Calculated properties

r2SCAN run on TiSiO₄ (space group P2/c, no. 13) finished: K_0 = 275 GPa
MACE-MPA-0 (machine-learned potential) run on SnAlTa₆ (space group Pm3̄, no. 200) finished: K_0 = 181 GPa